Relaxed structures from a DFT study of interstitial O near the interface of Hf0.5Zr0.5O2/SiO2 on Si(001)

They can include metastable forms and reference structures, such as a clean host or a free molecule. Learned potentials proposed many of the starting structures, and made any amorphous part.

A periodic cell (H4Hf17O131Si122Zr16), relaxed in HSE06:
290
Lattice="10.8885 0 0 0 10.8885 0 1.0861 -0.355 38.0228" pbc="T T T"
O 2.902 2.707 0.167
Si 4.073 3.839 0.28
O 8.407 8.147 0.266
Si 9.551 9.3 0.318
Si 1.65 1.702 0.441
Si 2.079 7.05 0.361
Si 4.177 9.39 0.446
Si 7.569 1.804 0.601
Si 7.316 6.984 0.572
Si 9.245 3.571 0.655
Si 2.895 0.044 1.647
Si 0.325 8.145 1.562
Si 5.726 2.788 1.665
Si 3.083 5.456 1.715
Si 8.542 0.03 1.753
Si 5.702 8.192 1.769
Si 0.167 2.747 1.88
Si 8.397 5.383 1.86
Si 4.335 1.382 2.997
Si 9.871 6.801 3.033
Si 1.598 9.525 3.026
Si 1.623 4.156 3.082
Si 4.399 6.793 3.135
Si 7.095 9.574 3.074
Si 9.842 1.296 3.228
Si 6.98 4.102 3.181
Si 5.687 0.028 4.404
Si 2.986 2.739 4.391
Si 2.976 8.181 4.404
Si 8.467 8.166 4.389
Si 8.402 2.706 4.462
Si 0.285 5.484 4.465
Si 0.315 10.828 4.515
Si 5.696 5.465 4.551
Si 1.661 1.372 5.802
Si 7.035 1.362 5.803
Si 4.303 4.08 5.82
Si 9.787 4.093 5.791
Si 1.631 6.843 5.804
Si 7.112 6.836 5.817
Si 4.341 9.541 5.779
Si 9.79 9.496 5.818
Si 8.414 -0.005 7.131
Si 0.263 2.725 7.144
Si 3.002 0.015 7.171
Si 5.686 2.728 7.154
Si 8.442 5.449 7.176
Si 2.964 5.468 7.155
Si 0.258 8.154 7.179
Si 5.715 8.189 7.151
Si 4.36 1.379 8.537
Si 9.764 1.361 8.49
Si 1.607 4.113 8.504
Si 7.046 4.082 8.51
Si 4.344 6.81 8.507
Si 1.618 9.529 8.511
Si 7.075 9.546 8.518
Si 9.791 6.806 8.55
Si 11.1 -0.024 9.84
Si 2.996 2.782 9.848
Si 5.737 0.023 9.879
Si 8.39 2.705 9.863
Si 5.692 5.443 9.873
Si 11.141 5.439 9.895
Si 2.995 8.18 9.868
Si 8.411 8.175 9.889
Si 1.601 1.379 11.084
Si 9.722 4.084 11.205
Si 1.625 6.82 11.225
Si 7.028 6.816 11.231
Si 4.394 9.537 11.208
Si 7.065 1.358 11.297
Si 4.356 4.105 11.282
Si 9.746 9.536 11.276
Si 3.006 0.086 12.411
Si 11.093 2.652 12.44
Si 3.001 5.515 12.612
Si 8.375 5.461 12.582
Si 5.715 8.18 12.637
Si 11.145 8.168 12.585
Si 8.364 -0.042 12.702
Si 5.712 2.727 12.666
Si 1.56 4.042 13.712
Si 1.702 9.605 13.748
Si 4.312 1.314 13.943
Si 9.812 1.325 13.935
Si 9.761 6.816 13.94
Si 7.043 4.125 14.033
Si 4.286 6.923 14.054
Si 7.032 9.478 14.157
Si 2.647 2.517 15.07
Si 10.962 5.177 15.073
Si 0.586 0.181 15.159
Si 8.749 2.968 15.196
Si 3.309 8.777 15.227
Si 5.126 10.397 15.241
Si 5.878 5.768 15.319
Si 8.264 7.848 15.467
O 1.594 1.386 15.597
O 9.868 4.079 15.672
O 7.087 6.765 15.77
H 0.858 5.797 16.163
O 3.046 3.332 16.416
O 8.185 2.203 16.526
H 5.408 -0.067 16.642
O 11.228 10.249 16.559
O 5.131 5.412 16.722
O 2.52 8.664 16.694
O 8.929 8.115 16.952
Si 1.309 9.37 17.537
O 6.473 3.559 17.902
Si 7.859 2.734 18.018
Si 2.579 3.397 17.961
O 10.041 5.94 17.994
O 1.063 4.006 18.09
Si 5.31 4.656 18.128
Si 9.802 7.529 18.198
O 11.244 8.259 18.222
O 9.215 3.505 18.502
O 2.643 1.92 18.585
O 3.822 4.219 18.63
Si 10.495 4.521 18.648
O 1.977 10.274 18.699
O 7.456 1.528 18.988
O 5.925 5.578 19.307
Si 2.046 0.773 19.534
O 9.024 7.773 19.628
O 11.423 1.255 19.901
O 6.622 10.112 19.993
O 10.701 4.763 20.223
Si 7.501 0.573 20.277
O 9.091 0.266 20.476
Si 6.342 5.221 20.831
O 2.908 0.616 20.883
Si 10.361 1.039 21.074
O 7.788 4.582 21.12
Si 9.179 8.017 21.228
Hf 5.963 8.828 21.319
O 5.245 4.191 21.468
O 6.321 6.697 21.52
O 10.346 8.977 21.614
O 7.039 1.238 21.664
O 3.224 5.79 21.71
Zr 9.695 4.493 21.833
O 10.006 2.429 21.902
O 4.117 8.265 21.929
O 7.829 8.592 22.029
O 9.301 6.615 22.086
O 2.817 3.179 22.199
Si 3.856 4.396 22.232
O 1.524 7.718 22.193
O 11.015 0.305 22.365
Si 2.99 7.215 22.416
O 5.4 10.279 22.612
Hf 3.096 1.072 22.795
O 11.248 4.816 23.181
Zr 0.663 9.253 23.157
O 2.559 9.996 23.307
Zr 7.551 6.661 23.352
Hf 6.547 0.882 23.558
O 4.846 1.947 23.595
O 1.553 1.852 23.758
O 3.808 4.618 23.888
O 6.431 5.045 23.86
Hf 10.4 1.577 23.968
O 8.374 2.008 24.028
O 8.82 4.902 23.964
O 3.312 7.229 24.087
O 5.845 7.636 24.09
Hf 1.81 3.857 24.216
Zr 4.407 9.225 24.164
O 11.435 7.854 24.715
O 10.589 -0.225 24.779
Zr 10.389 6.048 24.778
O 8.688 7.47 24.82
O 6.199 10.189 24.933
Hf 5.001 5.951 25.028
O 3.67 0.35 25.119
Zr 7.472 3.645 25.06
O 10.959 3.092 25.297
O 1.347 5.503 25.497
O 6.533 1.715 25.554
Zr 4.495 2.221 25.754
O 2.665 3.034 25.939
O 5.548 4.048 25.967
Hf 2.113 7.339 26.065
O 3.662 8.794 26.074
O 6.662 6.294 26.363
O 3.723 6.061 26.562
O 8.583 9.774 26.571
O 9.74 6.014 26.652
Zr 6.79 -0.232 26.804
Hf 8.262 7.601 26.825
Hf 10.494 10.464 26.828
O 1.42 0.799 26.907
O 1.229 9.141 26.928
O 7.946 3.773 26.96
Zr 2.98 10.49 26.966
O 9.894 1.49 27.11
Hf 0.882 2.736 27.202
O 4.664 0.921 27.387
O 6.487 8.817 27.609
Zr 6.449 4.947 27.93
O 1.86 6.894 28.105
O 9.917 7.931 28.09
O 7.225 1.167 28.217
O 10.342 3.942 28.264
Hf 8.828 2.528 28.445
O 2.2 3.769 28.38
O 4.857 3.688 28.485
Zr 3.311 5.48 28.552
O 7.968 6.201 28.598
Hf 9.901 5.883 28.814
O 5.163 6.416 28.907
O 10.56 10.343 28.911
Zr 11.654 8.524 29.047
O 2.719 9.727 28.953
Zr 5.548 1.913 29.235
O 0.852 1.872 29.416
Hf 5.762 8.339 29.449
O 7.231 3.475 29.459
O 5.376 10.477 29.669
O 3.684 1.516 29.943
O 11.009 6.945 30.187
O 9.185 1.882 30.333
Hf 2.287 2.96 30.273
O 2.827 5.083 30.432
O 7.379 8.283 30.445
Zr 10.828 0.493 30.64
Hf 3.597 10.377 30.574
O 9.447 4.657 30.83
O 4.41 8.492 30.953
O 11.695 9.379 30.951
O 5.763 2.548 31.304
Zr 7.837 3.235 31.463
O 1.896 0.848 31.674
O 0.942 3.701 31.678
Si 10.479 4.508 32.046
Si 7.704 8.464 32.009
O 3.377 3.344 32.175
O 7.117 4.95 32.234
Hf 11.132 7.911 32.245
O 2.277 7.254 32.321
O 9.147 7.902 32.312
O 9.835 0.127 32.356
O 7.42 9.988 32.438
Zr 2.347 5.194 32.5
O 4.44 5.922 32.511
Si 4.737 2.59 32.577
O 7.759 1.727 32.714
O 11.122 5.834 32.69
O 3.164 9.808 32.714
O 6.557 7.582 32.831
O 4.218 1.074 32.892
Si 8.38 0.28 33.024
Si 2.707 0.439 33.044
Hf 4.005 7.925 32.992
O 9.768 3.607 33.219
Si 6.693 6.005 33.326
O 5.093 5.897 33.805
O 5.399 3.233 33.911
O 11.237 8.77 34.041
O 1.954 0.718 34.409
O 2.443 5.295 34.46
O 8.299 0.124 34.649
O 7.554 5.869 34.647
Si 10.061 3.435 34.857
O 3.411 7.709 34.87
O 11.561 2.816 35.177
O 3.509 2.483 35.436
O 8.822 2.567 35.394
Si 1.994 1.881 35.548
Si 5.127 2.772 35.458
O 9.883 4.914 35.477
Si 2.511 6.517 35.52
O 9.417 7.516 35.455
Si 10.881 8.233 35.508
O 6.247 1.585 35.638
Si 7.859 1.285 35.68
Si 8.762 6.073 35.691
O 1.042 7.075 35.894
O 5.448 3.795 36.693
O 10.913 9.305 36.755
O 1.922 1.208 37.02
O 2.983 5.924 36.959
O 8.053 5.967 37.14
O 8.22 0.813 37.172
H 10.821 3.628 37.349
H 5.913 9.617 37.266
O 4.182 7.907 37.985

A periodic cell (H4Hf17O131Si122Zr16), relaxed in HSE06:
290
Lattice="10.8885 0 0 0 10.8885 0 1.0861 -0.355 38.0228" pbc="T T T"
O 2.85 2.678 0.173
O 8.313 8.084 0.234
Si 4.018 3.808 0.309
Si 9.455 9.236 0.3
Si 1.586 1.68 0.415
Si 4.049 9.296 0.407
Si 7.195 6.94 0.506
Si 1.946 6.968 0.453
Si 7.502 1.77 0.586
Si 9.169 3.539 0.638
Si 2.809 -0.008 1.61
Si 0.213 8.109 1.597
Si 8.463 -0.016 1.733
Si 5.66 2.738 1.672
Si 5.606 8.146 1.743
Si 8.29 5.349 1.815
Si 3.017 5.401 1.764
Si 0.095 2.711 1.86
Si 4.253 1.325 2.978
Si 9.758 6.751 3.03
Si 1.518 9.496 3.023
Si 1.541 4.101 3.095
Si 4.333 6.761 3.149
Si 7.007 9.53 3.051
Si 9.77 1.256 3.206
Si 6.91 4.066 3.174
Si 5.613 -0.013 4.392
Si 2.915 2.686 4.388
Si 8.338 2.671 4.449
Si 8.377 8.13 4.384
Si 2.903 8.152 4.401
Si 0.199 5.446 4.457
Si 0.241 10.801 4.511
Si 5.633 5.427 4.554
Si 1.592 1.334 5.806
Si 6.967 1.327 5.787
Si 4.235 4.039 5.811
Si 9.718 4.054 5.791
Si 1.554 6.808 5.792
Si 7.042 6.801 5.823
Si 4.273 9.507 5.777
Si 9.716 9.462 5.806
Si 8.348 -0.034 7.122
Si 5.625 2.695 7.146
Si 11.091 2.695 7.144
Si 2.898 5.436 7.142
Si 2.94 -0.017 7.172
Si 8.382 5.417 7.176
Si 11.08 8.125 7.17
Si 5.649 8.159 7.151
Si 4.303 1.349 8.534
Si 9.703 1.33 8.484
Si 1.549 4.085 8.502
Si 6.986 4.05 8.505
Si 4.28 6.777 8.5
Si 9.733 6.777 8.548
Si 1.557 9.496 8.506
Si 7.016 9.518 8.514
Si 11.046 -0.049 9.834
Si 2.945 2.758 9.845
Si 5.685 -0.001 9.878
Si 8.338 2.68 9.859
Si 5.638 5.418 9.866
Si 11.09 5.416 9.896
Si 2.94 8.153 9.863
Si 8.358 8.151 9.886
Si 1.55 1.353 11.078
Si 9.673 4.059 11.204
Si 1.577 6.798 11.226
Si 6.977 6.79 11.226
Si 4.343 9.51 11.205
Si 7.018 1.335 11.296
Si 4.308 4.082 11.279
Si 9.697 9.513 11.273
Si 2.959 0.065 12.407
Si 11.052 2.631 12.438
Si 8.329 5.441 12.579
Si 2.962 5.498 12.611
Si 5.673 8.159 12.636
Si 11.104 8.155 12.583
Si 8.324 -0.06 12.701
Si 5.67 2.71 12.663
Si 1.524 4.023 13.707
Si 1.661 9.589 13.754
Si 4.271 1.294 13.933
Si 9.776 1.305 13.937
Si 9.723 6.799 13.931
Si 7.003 4.105 14.035
Si 4.25 6.903 14.058
Si 6.998 9.459 14.155
Si 2.621 2.507 15.068
Si 10.929 5.165 15.062
Si 0.557 0.174 15.168
Si 8.718 2.954 15.194
Si 3.278 8.764 15.225
Si 5.093 10.383 15.233
Si 5.851 5.757 15.324
Si 8.242 7.834 15.468
O 1.562 1.384 15.598
O 9.835 4.071 15.662
O 7.064 6.752 15.767
H 0.827 5.788 16.147
O 3.045 3.324 16.407
O 8.175 2.195 16.534
H 5.372 -0.077 16.633
O 11.213 10.252 16.576
O 5.118 5.412 16.736
O 2.503 8.664 16.699
O 8.915 8.098 16.952
Si 1.3 9.374 17.548
O 6.489 3.576 17.91
Si 7.869 2.74 18.026
Si 2.589 3.39 17.957
O 10.044 5.937 17.998
O 1.075 4.003 18.084
Si 5.317 4.661 18.142
Si 9.797 7.525 18.2
O 11.235 8.26 18.227
O 9.233 3.501 18.5
O 2.658 1.911 18.574
O 3.831 4.208 18.634
Si 10.51 4.519 18.649
O 1.975 10.273 18.711
O 7.465 1.542 19.003
O 5.932 5.587 19.319
Si 2.066 0.776 19.54
O 9.031 7.774 19.636
O 11.451 1.273 19.916
O 6.656 10.124 20.006
O 10.728 4.766 20.221
Si 7.53 0.588 20.29
O 9.122 0.286 20.48
Si 6.383 5.237 20.837
O 2.936 0.628 20.887
Si 10.389 1.056 21.086
O 7.832 4.599 21.115
Si 9.219 8.031 21.232
Hf 6.008 8.841 21.335
O 5.296 4.205 21.487
O 6.371 6.713 21.526
O 10.396 8.986 21.598
O 7.077 1.255 21.678
O 3.274 5.805 21.723
Zr 9.735 4.509 21.842
O 10.042 2.447 21.915
O 4.161 8.283 21.936
O 7.877 8.611 22.045
O 9.346 6.632 22.095
O 2.868 3.196 22.211
Si 3.907 4.413 22.248
O 1.571 7.732 22.198
O 11.036 0.318 22.377
Si 3.037 7.231 22.426
O 5.446 10.296 22.627
Hf 3.145 1.089 22.799
O 11.295 4.83 23.186
Zr 0.705 9.269 23.154
O 2.6 10.014 23.311
Zr 7.6 6.683 23.366
Hf 6.596 0.899 23.573
O 4.897 1.966 23.604
O 1.601 1.866 23.761
O 3.859 4.637 23.904
O 6.479 5.066 23.874
Hf 10.448 1.598 23.983
O 8.422 2.027 24.041
O 8.868 4.922 23.976
O 3.36 7.249 24.095
O 5.892 7.656 24.096
Hf 1.857 3.873 24.225
Zr 4.453 9.244 24.171
O 11.481 7.876 24.715
O 10.642 -0.204 24.792
Zr 10.44 6.069 24.784
O 8.736 7.491 24.832
Hf 5.052 5.972 25.044
O 6.246 10.21 24.953
O 3.717 0.37 25.118
Zr 7.519 3.665 25.072
O 11.018 3.113 25.31
O 1.401 5.527 25.497
O 6.583 1.739 25.564
Zr 4.548 2.243 25.76
O 2.718 3.059 25.954
O 5.596 4.07 25.988
Hf 2.158 7.366 26.068
O 3.713 8.814 26.078
O 6.717 6.32 26.379
O 3.773 6.094 26.574
O 8.638 9.802 26.586
O 9.811 6.053 26.664
Zr 6.84 -0.209 26.823
Hf 8.323 7.625 26.842
Hf 10.548 10.493 26.838
O 1.479 0.827 26.922
O 1.28 9.169 26.928
O 8.002 3.8 26.967
Zr 3.036 10.517 26.961
O 9.956 1.52 27.118
Hf 0.951 2.767 27.222
O 4.719 0.946 27.392
O 6.552 8.84 27.629
Zr 6.517 4.977 27.953
O 1.901 6.921 28.106
O 9.975 7.966 28.116
O 7.289 1.201 28.226
O 10.406 3.978 28.264
Hf 8.894 2.563 28.448
O 2.267 3.822 28.402
O 4.93 3.725 28.529
Zr 3.369 5.53 28.562
O 8.045 6.217 28.606
Hf 9.981 5.917 28.832
O 5.223 6.454 28.916
O 2.79 9.731 28.941
O 10.635 10.383 28.926
Zr 0.833 8.566 29.055
Zr 5.63 1.948 29.263
O 0.929 1.927 29.417
O 7.318 3.515 29.479
Hf 5.811 8.372 29.468
O 5.441 10.504 29.677
O 3.762 1.555 29.955
O 11.096 6.989 30.207
O 9.272 1.921 30.335
Hf 2.366 3.009 30.29
O 2.897 5.183 30.457
O 7.414 8.239 30.465
Zr 10.899 0.541 30.65
Hf 3.647 10.421 30.557
O 9.585 4.708 30.839
O 4.478 8.533 30.996
O 0.901 9.415 30.966
O 5.878 2.538 31.332
Zr 7.954 3.289 31.484
O 1.954 0.973 31.654
O 1.099 3.753 31.745
Si 7.747 8.453 32.027
O 3.553 3.451 32.118
Si 10.622 4.558 32.059
O 7.108 4.978 32.167
Hf 11.194 7.929 32.242
O 9.205 7.897 32.294
O 9.903 0.157 32.358
O 7.495 10.002 32.386
Zr 2.581 5.265 32.545
O 2.426 7.302 32.491
Si 4.855 2.65 32.598
O 3.209 9.93 32.623
O 7.843 1.758 32.72
O 11.276 5.875 32.711
O 6.547 7.644 32.86
Si 8.435 0.292 33.007
Si 2.754 0.539 33.025
O 4.263 1.184 32.974
O 4.77 6.003 33.001
Hf 4.144 8.071 33.048
O 9.822 3.639 33.171
Si 6.41 5.99 33.18
O 5.438 3.351 33.951
O 11.166 8.8 34.029
O 1.937 0.798 34.361
O 2.459 5.147 34.536
O 8.283 0.099 34.626
O 7.232 5.874 34.588
Si 10.02 3.452 34.825
O 3.682 8.729 34.918
O 3.728 7.289 35.081
O 11.532 2.881 35.186
O 8.819 2.528 35.342
O 3.502 2.519 35.433
O 9.674 4.922 35.395
O 9.316 7.462 35.361
Si 1.974 1.934 35.525
Si 5.12 2.799 35.468
Si 10.781 8.191 35.454
Si 7.836 1.268 35.645
O 6.228 1.597 35.601
Si 8.519 6.069 35.569
Si 2.425 6.319 35.617
O 1.036 7.082 35.764
O 5.422 3.788 36.734
O 10.82 9.216 36.735
O 1.879 1.23 36.982
O 8.17 0.802 37.145
O 2.731 5.769 37.102
O 7.881 5.993 37.059
H 5.777 9.49 37.209
H 10.725 3.6 37.325
O 4.049 7.793 37.988

A periodic cell (H4Hf17O131Si122Zr16, charge -1, net moment 1 μB), relaxed in HSE06:
290
Lattice="10.8885 0 0 0 10.8885 0 1.0861 -0.355 38.0228" pbc="T T T"
O 2.904 2.702 0.204
Si 4.072 3.837 0.288
Si 2.077 7.042 0.341
O 8.404 8.148 0.291
Si 9.555 9.296 0.324
Si 1.652 1.691 0.443
Si 4.177 9.387 0.446
Si 7.315 6.971 0.537
Si 7.568 1.799 0.587
Si 9.251 3.561 0.652
Si 0.328 8.135 1.56
Si 2.898 0.039 1.654
Si 5.729 2.784 1.665
Si 3.077 5.455 1.714
Si 8.539 0.028 1.752
Si 8.395 5.377 1.846
Si 5.705 8.178 1.756
Si 0.167 2.735 1.885
Si 4.338 1.378 2.999
Si 9.868 6.794 3.027
Si 1.597 9.516 3.027
Si 1.621 4.151 3.081
Si 4.397 6.79 3.131
Si 7.092 9.565 3.067
Si 9.837 1.29 3.232
Si 6.983 4.099 3.178
Si 5.688 0.02 4.403
Si 2.987 2.736 4.392
Si 2.978 8.177 4.406
Si 8.467 8.161 4.386
Si 8.402 2.705 4.466
Si 0.281 5.479 4.464
Si 5.696 5.462 4.548
Si 0.314 10.822 4.516
Si 1.66 1.369 5.802
Si 7.035 1.357 5.804
Si 4.305 4.077 5.821
Si 9.787 4.09 5.795
Si 1.63 6.837 5.804
Si 7.111 6.833 5.816
Si 4.342 9.538 5.782
Si 9.789 9.491 5.819
Si 8.415 -0.009 7.134
Si 0.265 2.722 7.148
Si 3.002 0.014 7.174
Si 5.687 2.724 7.156
Si 8.442 5.447 7.179
Si 2.965 5.465 7.157
Si 0.259 8.15 7.181
Si 5.716 8.186 7.154
Si 4.359 1.378 8.541
Si 9.766 1.358 8.494
Si 1.608 4.11 8.51
Si 7.047 4.08 8.513
Si 4.345 6.808 8.509
Si 1.618 9.526 8.514
Si 7.076 9.544 8.523
Si 9.791 6.804 8.555
Si 11.103 -0.025 9.846
Si 5.737 0.023 9.884
Si 8.393 2.704 9.867
Si 2.997 2.78 9.857
Si 5.694 5.442 9.877
Si 11.141 5.437 9.902
Si 2.997 8.179 9.871
Si 8.413 8.173 9.896
Si 1.601 1.378 11.094
Si 9.725 4.081 11.214
Si 1.627 6.819 11.23
Si 7.029 6.813 11.239
Si 4.393 9.539 11.213
Si 7.067 1.359 11.303
Si 4.358 4.106 11.29
Si 9.749 9.535 11.283
Si 3.005 0.084 12.423
Si 11.096 2.651 12.454
Si 3.005 5.519 12.62
Si 8.374 5.456 12.591
Si 5.716 8.183 12.641
Si 11.149 8.168 12.593
Si 8.368 -0.041 12.709
Si 5.716 2.729 12.674
Si 1.566 4.044 13.723
Si 1.702 9.605 13.765
Si 4.315 1.316 13.949
Si 9.812 1.324 13.95
Si 9.764 6.813 13.943
Si 7.043 4.124 14.049
Si 4.287 6.933 14.062
Si 7.036 9.478 14.161
Si 2.655 2.521 15.084
Si 10.964 5.178 15.081
Si 0.588 0.183 15.178
Si 8.748 2.963 15.217
Si 3.313 8.788 15.247
Si 5.135 10.402 15.248
Si 5.877 5.778 15.326
Si 8.273 7.849 15.471
O 1.597 1.39 15.594
O 9.871 4.08 15.674
O 7.094 6.768 15.772
H 0.862 5.802 16.166
O 3.055 3.32 16.435
O 8.197 2.199 16.549
H 5.422 -0.059 16.646
O 11.243 10.267 16.585
O 5.111 5.439 16.72
O 2.535 8.693 16.718
O 8.949 8.123 16.945
Si 1.324 9.395 17.573
O 6.484 3.599 17.857
Si 7.856 2.759 18.035
Si 2.586 3.399 17.984
O 10.057 5.953 17.99
O 1.07 4.012 18.09
Si 5.314 4.681 18.128
Si 9.813 7.542 18.205
O 11.257 8.272 18.231
O 9.22 3.526 18.502
O 2.653 1.932 18.624
O 3.831 4.234 18.632
Si 10.505 4.536 18.66
O 1.988 10.296 18.735
O 7.412 1.589 19.026
O 5.94 5.604 19.292
Si 2.062 0.791 19.594
O 9.022 7.793 19.618
O 11.434 1.271 19.935
O 6.606 10.153 20.007
O 10.716 4.784 20.226
Si 7.488 0.61 20.305
O 9.086 0.31 20.44
Si 6.353 5.268 20.827
O 2.919 0.642 20.94
Si 10.344 1.066 21.086
O 7.797 4.62 21.104
Si 9.188 8.052 21.22
Hf 5.96 8.884 21.359
O 5.245 4.243 21.451
O 6.337 6.752 21.491
O 10.366 9.006 21.572
O 7.052 1.247 21.706
O 3.215 5.828 21.672
Zr 9.702 4.52 21.845
O 9.99 2.459 21.904
O 4.108 8.302 21.864
O 7.848 8.637 22.03
O 9.311 6.649 22.074
O 2.837 3.21 22.216
Si 3.857 4.446 22.222
O 1.528 7.767 22.164
O 10.951 0.319 22.387
Si 2.992 7.258 22.381
O 5.343 10.349 22.632
Hf 3.153 1.116 22.869
Zr 11.548 9.281 23.15
O 11.256 4.826 23.181
Zr 7.566 6.71 23.343
O 2.551 10.029 23.348
Hf 6.514 0.922 23.61
O 4.871 2.025 23.637
O 1.543 1.867 23.743
O 6.439 5.108 23.811
O 3.797 4.708 23.862
O 8.824 4.914 23.944
Hf 10.393 1.598 23.988
O 8.359 2.037 24.045
O 5.848 7.692 24.047
O 3.312 7.285 24.053
Hf 1.841 3.863 24.215
Zr 4.394 9.276 24.189
O 11.426 7.853 24.681
O 10.584 -0.206 24.792
Zr 10.385 6.04 24.791
O 8.693 7.468 24.831
O 6.218 10.191 24.935
Zr 7.463 3.673 25.027
Hf 5.007 6.001 24.994
O 3.708 0.394 25.162
O 10.971 3.114 25.302
O 1.353 5.514 25.492
O 6.525 1.721 25.616
O 2.69 3.036 25.911
O 5.563 4.104 25.88
Zr 4.554 2.273 26.032
Hf 2.099 7.357 26.024
O 3.658 8.787 26.072
O 6.664 6.279 26.344
O 3.713 6.075 26.524
O 8.584 9.738 26.592
O 9.747 6.005 26.661
Hf 8.254 7.58 26.845
Hf 10.474 10.471 26.84
Zr 6.761 10.61 26.831
O 1.433 0.801 26.918
O 7.955 3.752 26.93
O 1.199 9.131 26.913
Zr 2.971 10.463 26.982
O 9.909 1.503 27.109
Hf 0.886 2.73 27.2
O 4.744 0.696 27.447
O 6.469 8.76 27.627
Zr 6.432 4.861 27.872
O 4.973 3.284 28.128
O 1.828 6.896 28.07
O 9.882 7.902 28.133
O 7.3 1.081 28.244
O 2.277 3.706 28.339
O 10.358 3.939 28.282
Hf 8.831 2.514 28.468
Zr 3.215 5.507 28.502
O 7.934 6.15 28.579
Hf 9.875 5.869 28.849
O 5.133 6.264 28.879
O 2.713 9.676 28.942
O 10.553 10.339 28.916
Zr 11.629 8.521 29.057
Zr 5.607 1.729 29.297
O 0.866 1.857 29.417
O 7.215 3.457 29.458
Hf 5.764 8.225 29.469
O 5.416 10.415 29.745
O 3.697 1.453 29.94
O 11.033 6.924 30.181
O 9.204 1.882 30.335
Hf 2.308 2.927 30.277
O 2.787 5.03 30.357
O 7.394 8.236 30.434
Hf 3.594 10.293 30.592
Zr 10.846 0.495 30.658
O 9.43 4.672 30.856
O 4.389 8.406 30.906
O 11.706 9.377 30.949
O 5.759 2.529 31.309
Zr 7.806 3.29 31.487
O 1.935 0.81 31.696
O 0.948 3.695 31.65
Si 10.503 4.509 32.049
Si 7.733 8.45 31.998
O 3.382 3.327 32.148
O 7.009 4.919 32.284
O 4.381 5.931 32.263
O 9.192 7.93 32.29
Hf 11.181 7.906 32.273
O 9.864 0.165 32.379
O 2.278 7.271 32.354
O 7.461 9.993 32.392
Zr 2.415 5.222 32.473
Si 4.741 2.603 32.589
O 7.767 1.748 32.711
O 11.136 5.838 32.684
O 3.268 9.785 32.7
O 6.59 7.582 32.811
Si 8.388 0.295 33.007
O 4.249 1.099 32.969
Hf 4.113 7.773 33.037
Si 2.77 0.394 33.059
O 9.799 3.614 33.234
Si 6.601 6.004 33.396
O 5.378 3.289 33.919
O 11.254 8.778 34.068
O 5.176 6.138 34.154
O 2 0.675 34.425
O 2.424 5.3 34.452
O 7.715 5.827 34.538
O 8.286 0.134 34.635
Si 10.097 3.435 34.861
O 3.323 7.768 34.879
O 11.581 2.78 35.187
O 8.852 2.571 35.406
Si 2.017 1.852 35.543
O 3.519 2.483 35.469
Si 5.128 2.801 35.455
O 9.954 4.901 35.522
Si 2.501 6.525 35.504
O 9.438 7.527 35.487
Si 10.903 8.233 35.526
O 6.261 1.624 35.63
Si 7.867 1.302 35.662
Si 8.813 6.061 35.66
O 1.033 7.061 35.948
O 5.446 3.801 36.715
O 10.925 9.314 36.776
O 2.992 5.92 36.948
O 1.937 1.187 37.028
O 8.067 5.962 37.106
O 8.213 0.817 37.162
H 5.912 9.623 37.27
H 10.849 3.617 37.357
O 4.176 7.909 38.001
